{"formula": "ordered In0.5Ga0.5P", "sg": "P3m1", "case": "-1.6% isotropic strain within the (0001) plane", "xc": "DFT (PBEsol)", "strain perpendicular to the (0001) plane [%]": 0.762}